Computed values

At the PET-OMAD-S (machine-learned potential) level, Ge7C in P3m1 shows a bulk modulus of 75 GPa.
At the LDA level, NaCl-type copper(I) bromide shows a bulk modulus of 80 GPa. When CuBr (F-43m) is measured, the bulk modulus is 38.7 GPa.